Simulation summary

| Crystal | Symmetry | Case | Method | Remark | Surface energy [J/m2] |
|---|---|---|---|---|---|
| MoPd2 intermetallic | Cmcm, orthorhombic | (110) facet, 8.3-Å-thick slab | SOGGA | doubtful: it includes the strain energy of another functional's geometry | 3.10 |
| CdGe2O6Sn(001) surface | C2/c, monoclinic | 5.3-Å-thick slab | SG4 | doubtful: it includes the strain energy of another functional's geometry | 0.34 |
| Ag3Zn4Al4 | P-1 | (100) surface, 9.4 Å film | PET-OMAD-S (machine-learned potential) | - | 1.09 |
| zirconium tantalum carbide ZrTaC2 | P4/nmm, tetragonal | (100) facet, 6.4-Å-thick slab | PET-MAD-S 1.6 (machine-learned potential) | - | 3.39 |
| Nb4VRu intermetallic | P4/mmm, tetragonal | (110) facet, 11.2-Å-thick slab | DFT (PBEsol) | - | 2.57 |
| FePtPdNi intermetallic | I-4m2, tetragonal | (100) facet, 7.6-Å-thick slab | BEEF-vdW | doubtful: it includes the strain energy of another functional's geometry | 1.85 |
| Ta3Mo4Cr intermetallic | P4/mmm, tetragonal | (110) facet, 6.7-Å-thick slab | SevenNet-0 (machine-learned potential) | - | 2.66 |
| HfTi2GeO8 | Immm | (001) surface, 9.8 Å film | HSE06 hybrid DFT | - | 0.80 |